First-principles data

When the In_Sn defect in Rh7Sn (Fm-3m) (1 in 4) is calculated with PET-OMat-S (machine-learned potential), the substitution energy is 0.43 eV.